Calculated properties

With transition-state theory on optB88-vdW//r2SCAN+rVV10, we obtain for the reaction [C6H5N]H* + Hf(NMe2)4 → [C6H5N]Hf(NMe2)3* + HNMe2 (Hf(NMe2)4 = tetrakis(dimethylamido)hafnium) at a full inhibitor layer of aniline (bound by aniline → C6H6N* + ½ H2; 3.7 per nm²) on bare Cu(110) (1.08 nm² cell, gas at 10 Pa) (remark: not checked against measurements; a lower path may exist; an unconfirmed saddle; the separated products may be too high; with estimated vibrations) a log10 of the net rate per site in s⁻¹, ignoring competing reactions (150 °C) of -17.1, a log10 of the net rate per site in s⁻¹, ignoring competing reactions (250 °C) of -14.8 and a log10 of the net rate per site in s⁻¹, ignoring competing reactions (350 °C) of -13.3. With transition-state theory on r2SCAN+rVV10, we obtain for the reaction Ru(EtCp)2 → C14H17Ru* + H* (by C-H scission; Ru(EtCp)2 = bis(ethylcyclopentadienyl)ruthenium) at a full inhibitor layer of (dimethylamino)trimethylsilane (bound by SiMe3(NMe2) → SiC5H14N* + ½ H2; 1.9 per nm²) on bare Ir(111) (1.59 nm² cell, gas at 10 Pa) (remark: not checked against measurements; with estimated vibrations) a Arrhenius activation energy of the reaction from the adsorbed state (250 °C) of 1.24 eV, a log10 of the prefactor of the reaction from the adsorbed state in s⁻¹ (250 °C) of 12.1, a log10 of the rate constant of the reaction from the adsorbed state in s⁻¹ (250 °C) of 0.1, a log10 of the reverse rate constant in s⁻¹ (250 °C) of 6.5 and a log10 of the reaction probability per collision (250 °C) of -10.6. With transition-state theory on rev-vdW-DF2//r2SCAN+rVV10, we obtain for the reaction MoCl5 → MoCl4* + Cl* at a full inhibitor layer of butanethiol (bound by BuSH → C4H9S* + H*; 4.4 per nm²) on clean (010) surface of orthorhombic NiSi (Pnma, b < a and b < c) (A = 1.13 nm², P = 10 Pa) (remark: not checked against measurements; each molecule is taken to wait as the bound ion; the adsorbed precursor is ionized, so this holds only at about one per cell; the slab has a lower form; with estimated vibrations) a log10 of the rate constant of the reaction from the adsorbed state in s⁻¹ (400 °C) of -0.3. With transition-state theory on optB88-vdW//r2SCAN+rVV10, we obtain for the reaction C6H5S* + H2 → PhSH + H* at a full inhibitor layer of benzenethiol (bound by PhSH → C6H5S* + ½ H2; 2.8 per nm²) on pristine TiN(100) (A = 1.78 nm², P = 10 Pa) (remark: r2SCAN+rVV10 missed its lab check on layers' densities and losses) a Arrhenius activation energy of the reaction from the adsorbed state (250 °C) of 0.91 eV, a log10 of the rate constant of the reaction from the adsorbed state in s⁻¹ (250 °C) of 3.9, a log10 of the reverse rate constant in s⁻¹ (250 °C) of 12.3 and a log10 of the reaction probability per collision (250 °C) of -19.3. With HSE06-D3(BJ)//r2SCAN+rVV10, we obtain for the reaction Hf(NMe2)4 → Hf(NMe2)3* + NMe2* (Hf(NMe2)4 = tetrakis(dimethylamido)hafnium) on hydroxylated hexagonal La2O3(0001), with 10.0 OH per nm² (1.20 nm² cell) (remark: not checked against measurements; the slab has a lower form; the surface has many forms, and lower ones may exist) a reaction energy (from the separated reactants to the adsorbed products) of -1.83 eV. With r2SCAN+rVV10, we obtain for the reaction Mo(PhEt)2 → Mo(PhEt)* + PhEt (Mo(PhEt)2 = bis(ethylbenzene)molybdenum) on non-crystalline InGaZnO4 with 6.9 surface OH groups per square nanometer (slab cell with a surface area of 1.16 nm²) (remark: one patch of a glass that a learned potential made; the slab has a lower form) a length of the new Mo-O bond in the product of 1.87 Å. Calculations on the reaction MoO2Cl2 → MoO2Cl* + Cl* at a full inhibitor layer of pinacolborane (bound by HBpin → BC6H12O2* + ½ H2; 2.6 per nm²) on Mo (110), bare (A = 1.54 nm², P = 10 Pa) with transition-state theory on r2SCAN+rVV10 (remark: not checked against measurements; from a constrained structure, not a true saddle; the adsorbed precursor is ionized, so this holds only at about one per cell; the top may be a constrained point on the way into the layer; with estimated vibrations) yield a log10 of the prefactor of the reaction from the adsorbed state in s⁻¹ (400 °C) of 12.2 and a log10 of the rate constant of the reaction from the adsorbed state in s⁻¹ (400 °C) of 3.3. Calculations on H2O adsorbed on a full inhibitor layer of octylphosphonic acid (bound by OctPO3H2 + OH* → PC8H18O3* + H2O; 4.1 per nm²) on non-crystalline SiO2 with 4.1 surface OH groups per square nanometer (slab cell with a surface area of 1.45 nm²) with ωB97M-V//r2SCAN+rVV10 (remark: r2SCAN+rVV10 missed its lab check on layers' densities and losses; one patch of a glass that a learned potential made; the reference surface relaxed to a lower form; the slab has a lower form) yield a molecular adsorption energy (negative if bound) of -0.87 eV. Calculations on MoCl5 adsorbed on a full inhibitor layer of (dimethylamino)trimethylsilane (bound by SiMe3(NMe2) + H* → SiC3H9* + C2H7N; 3.3 per nm²) on Si0.5Ge0.5(100) with Si-OH and Ge-H on every dimer, zigzagging between the two sides of the row (A = 1.22 nm², P = 10 Pa) with transition-state theory on HSE06-D3(BJ)//r2SCAN+rVV10 (remark: not checked against measurements; its electronic state is in doubt; one random arrangement of the alloy; with estimated vibrations) yield a log10 of the equilibrium fractional coverage by the intact molecule, ignoring reactions (400 °C) of -8.4. With transition-state theory on r2SCAN+rVV10, we obtain for trichloro(cyclopentadienyl)hafnium adsorbed on a full inhibitor layer of aniline (bound by aniline + OH* → C6H6N* + H2O; 4.2 per nm²), less one molecule per cell, on non-crystalline HfO2 with 6.7 surface OH groups per square nanometer (slab cell with a surface area of 1.19 nm²) (remark: not checked against measurements; one patch of a glass that a learned potential made; with estimated vibrations) a Arrhenius activation energy of molecular desorption (250 °C) of 0.67 eV, a log10 of the prefactor of molecular desorption in s⁻¹ (250 °C) of 17.8, a log10 of the rate constant of molecular desorption in s⁻¹ (150 °C) of 9.7, a log10 of the rate constant of molecular desorption in s⁻¹ (250 °C) of 11.3 and a log10 of the rate constant of molecular desorption in s⁻¹ (350 °C) of 12.3. With transition-state theory on optB88-vdW//r2SCAN+rVV10, we obtain for the reaction Mo(CO)6 → Mo(CO)5* + CO* on W(110), with half a layer of O in threefold hollows (2×1) (1.13 nm² cell, gas at 10 Pa) (remark: r2SCAN+rVV10 missed its lab check on sticking probabilities; a bond of the adsorbed molecule is much longer than in the gas; the product can fall back, so it assumes a further step that takes 1 s) a log10 of the net rate per site in s⁻¹, ignoring competing reactions (150 °C) of -3.1, a log10 of the net rate per site in s⁻¹, ignoring competing reactions (250 °C) of -5.3, a log10 of the net rate per site in s⁻¹, ignoring competing reactions (350 °C) of -6.8 and a log10 of the net rate per site in s⁻¹, ignoring competing reactions (450 °C) of -7.8. Calculations on bis(ethylcyclopentadienyl)ruthenium adsorbed on a full inhibitor layer of acetylacetone (enol) (bound by Hacac + OH* → C5H7O2* + H2O; 2.5 per nm²), less one molecule per cell, on OH-terminated disordered RuO2 layer on Ru(0001) at 3.8 OH/nm², modelling native ruthenium oxide (slab cell with a surface area of 1.57 nm²) with r2SCAN+rVV10 (remark: one patch of a glass that a learned potential made) yield a shortest distance from the molecule's H to the surface's Ru of 2.94 Å, a height of the precursor's Ru above the undisturbed layer's top heavy atom of -0.6 Å and a net Bader charge of the adsorbed molecule of 0.04 e. With r2SCAN+rVV10, we obtain for the reaction Ru(cymene)(chd·H)* + H2 → Ru(chd·H)(H2)* + cymene (with the co-reactant's H-H bond parted) on hydroxylated monoclinic ZrO2(-111), with 4.5 bridging OH per nm², carrying the product of O-H* + Ru(cymene)(chd) → O-Ru(cymene)(chd·H)* (slab cell with a surface area of 1.33 nm²) (remark: not checked against measurements) a reaction energy (from the separated reactants to the separated products) of 1.83 eV. With transition-state theory on rev-vdW-DF2//r2SCAN+rVV10, we obtain for H2 adsorbed on a full inhibitor layer of aniline (bound by aniline + OH* → C6H6N* + H2O; 2.7 per nm²) on amorphous MoO3 with an OH density of 4.1 nm⁻², as a model of native Mo oxide (slab cell with a surface area of 1.46 nm²) (remark: r2SCAN+rVV10 missed its lab check on layers' densities and losses; one patch of a glass that a learned potential made) a log10 of the rate constant of molecular desorption in s⁻¹ (150 °C) of 12.4, a log10 of the rate constant of molecular desorption in s⁻¹ (250 °C) of 12.4, a log10 of the rate constant of molecular desorption in s⁻¹ (350 °C) of 12.3 and a log10 of the rate constant of molecular desorption in s⁻¹ (450 °C) of 12.2. With transition-state theory on r2SCAN+rVV10, we obtain for the reaction O-H* + MoCl5 → O-MoCl4* + HCl at a full inhibitor layer of acetic acid (bound by AcOH + OH* → C2H3O2* + H2O; 3.4 per nm²) on amorphous WO3 with an OH density of 4.1 nm⁻², as a model of native W oxide (A = 1.46 nm², P = 10 Pa) (remark: not checked against measurements; a product has no bond to the surface, and might desorb; a surface atom is drawn up, over an unknown barrier; an unconfirmed saddle; may be too low, as electrons probably enter the slab's coarsely sampled conduction band; one patch of a glass that a learned potential made; with estimated vibrations) a log10 of the reverse rate constant in s⁻¹ (400 °C) of 2.4. Calculations on Hf(NO3)4 adsorbed on wurtzite CoO(0001) with 5.7 bridging OH per nm² (a model of cobalt's native oxide) (1.40 nm² cell) with optB88-vdW//r2SCAN+rVV10 (remark: not checked against measurements; includes a rearrangement of the surface; the adsorbed molecule has a nearly broken bond; this method nearly closes the oxide's gap) yield a molecular adsorption energy (negative if bound) of -2.73 eV. Calculations on the initial uptake of SiCl4 with no inhibitor on bare Si0.5Ge0.5(100), with buckled dimers (p(2×2)) versus amorphous SiO2 with 4.1 OH per nm² (partial pressure of the precursor: 10 Pa) with transition-state theory on HSE06-D3(BJ)//r2SCAN+rVV10 (no better than guessing on published processes) (remark: r2SCAN+rVV10 missed its lab check on sticking probabilities; first steps on ideal surfaces, not a film's selectivity; one patch of a glass that a learned potential made; the limits are for a further step that takes 1 s or no time; the reference surface relaxed to a lower form; the slab has a lower form; this approach missed its lab check on selectivity; uptake on bare SiGe is rough) yield a upper limit of log10 of the uptake rate on bare SiGe over that on SiO2 (600 °C) of 5.0. With transition-state theory on rev-vdW-DF2//r2SCAN+rVV10, we obtain for Mo(CO)6 adsorbed on H-terminated Si(110) (one H per top-layer Si atom) (A = 1.25 nm², P = 10 Pa) (remark: not checked against measurements) a log10 of the equilibrium fractional coverage by the intact molecule, ignoring reactions (250 °C) of -10.4. Calculations on H2 adsorbed on AlN(0001), with NH2 on three in four of the top Al atoms and NH3 on the rest, carrying the product of Mo(C6H6)2 → Mo(C6H6)* + C6H6 (slab cell with a surface area of 1.00 nm²) with transition-state theory on r2SCAN+rVV10 (remark: not checked against measurements; the polar slab has an unscreened field; the precursor's own reaction is doubtful) yield a log10 of the prefactor of molecular desorption in s⁻¹ (250 °C) of 11.3, a log10 of the rate constant of molecular desorption in s⁻¹ (150 °C) of 11.7, a log10 of the rate constant of molecular desorption in s⁻¹ (250 °C) of 11.6, a log10 of the rate constant of molecular desorption in s⁻¹ (350 °C) of 11.5 and a log10 of the rate constant of molecular desorption in s⁻¹ (450 °C) of 11.5. Calculations on MoCl5 adsorbed on Ru (10-10), bare (slab cell with a surface area of 0.92 nm²) with r2SCAN+rVV10 (remark: r2SCAN+rVV10's magnetism here may be an artefact) yield a shortest distance from the molecule's Mo to the surface's Ru of 2.68 Å, a shortest distance from the molecule's Cl to the surface's Ru of 2.34 Å, an elongation of the molecule's most stretched Mo-Cl bond on adsorption of 14 % and a net Bader charge of the adsorbed molecule of -1.06 e. With transition-state theory on optB88-vdW//r2SCAN+rVV10, we obtain for the reaction [C4H9S]* + Hf(NMe2)4 → NMe2* + [C4H9S]Hf(NMe2)3 (Hf(NMe2)4 = tetrakis(dimethylamido)hafnium) at a full inhibitor layer of butanethiol (bound by BuSH → C4H9S* + ½ H2; 6.5 per nm²), less one molecule per cell, on pristine NiAl(110) (A = 0.92 nm², P = 10 Pa) (remark: not checked against measurements; a lower path may exist; a surface atom is drawn up, over an unknown barrier; an inhibitor lifts off the surface, over an unknown barrier; from a constrained structure, not a true saddle; the reference layer relaxed to a lower form; with estimated vibrations) a Arrhenius activation energy of the reaction from the adsorbed state (250 °C) of 2.72 eV, a log10 of the rate constant of the reaction from the adsorbed state in s⁻¹ (250 °C) of -17.7 and a log10 of the reaction probability per collision (250 °C) of -27.1. With optB88-vdW//r2SCAN+rVV10, we obtain for the reaction MoO2Br* + H2 → MoHOBr(OH)* on amorphous Al2O3 with 7.2 OH per nm², carrying the product of O-H* + MoO2Br2 → O-MoO2Br* + HBr (1.11 nm² cell) (remark: not checked against measurements; one patch of a glass that a learned potential made; the slab has a lower form) an activation barrier (from the adsorbed state) of 1.81 eV, a transition-state energy (relative to the separated reactants) of 1.68 eV and a reaction energy (from the separated reactants to the adsorbed products) of 0.47 eV. With transition-state theory on optB88-vdW//r2SCAN+rVV10, we obtain for the reaction Mo(PhEt)(PhEt·H)* + H2 → MoH(PhEt)* + PhEt·H2 on amorphous Ta2O5 with 4.7 OH per nm² after the reaction O-H* + Mo(PhEt)2 → O-Mo(PhEt)(PhEt·H)* (A = 1.27 nm², P = 10 Pa) (remark: not checked against measurements; a lower path may exist; a structure isn't fully relaxed; includes a rearrangement of the surface; one patch of a glass that a learned potential made; the precursor's own reaction is doubtful; the reference surface isn't in its lowest form; the saddle may be that of another motion; the slab has a lower form; the surface rearranged as it relaxed) a Arrhenius activation energy of the reaction from the adsorbed state (250 °C) of 0.99 eV and a log10 of the rate constant of the reaction from the adsorbed state in s⁻¹ (250 °C) of 3.7. With transition-state theory on rev-vdW-DF2//r2SCAN+rVV10, we obtain for the reaction Ru(dmbd)(CO)3 → Ru(dmbd)(CO)2* + CO (Ru(dmbd)(CO)3 = tricarbonyl(2,3-dimethylbutadiene)ruthenium) on OH/4H-SiC(0001) (one OH on every first-layer Si) (A = 0.98 nm², P = 10 Pa) (remark: this method missed its lab check on sticking probabilities; from a constrained structure, not a true saddle; on the hexagonally stacked one of this polytype's two terraces; with estimated vibrations) a Arrhenius activation energy of the reaction from the adsorbed state (250 °C) of 2.04 eV, a log10 of the rate constant of the reaction from the adsorbed state in s⁻¹ (250 °C) of -8.6 and a log10 of the reaction probability per collision (250 °C) of -22.9. With transition-state theory on rev-vdW-DF2//r2SCAN+rVV10, we obtain for the reaction N-H* + HfCl4 → N-HfCl3* + HCl at a full inhibitor layer of (3-aminopropyl)triethoxysilane (bound by APTES → SiC9H22NO3* + H*; 1.7 per nm²), less one molecule per cell, on NH2/NH-terminated amorphous Si3N4 (4.3 NH2/nm², 4.3 NH/nm²) (A = 1.16 nm², P = 10 Pa) (remark: not checked against measurements; an unconfirmed saddle; its edge-sharing tetrahedra may be unusually reactive; one patch of a glass that a learned potential made; the slab has a lower form; with estimated vibrations) a Arrhenius activation energy of the reaction from the adsorbed state (250 °C) of 0.67 eV, a log10 of the rate constant of the reaction from the adsorbed state in s⁻¹ (250 °C) of 6.7, a log10 of the reverse rate constant in s⁻¹ (250 °C) of 12.1 and a log10 of the reaction probability per collision (250 °C) of 0.0. Calculations on the reaction Hacac → C5H8O2* (in which its C bonds to the surface's N; Hacac = acetylacetone (enol)) on uncovered cubic TaN(100) in a distorted form (slab cell with a surface area of 1.54 nm²) with optB88-vdW//r2SCAN+rVV10 (remark: r2SCAN+rVV10 missed its lab check on barriers; a structure isn't fully relaxed; its electronic state is in doubt; the ideal slab's distortion is peculiar to this cell) yield an activation barrier (from the adsorbed state) of 1.77 eV and a transition-state energy (relative to the separated reactants) of -1.39 eV.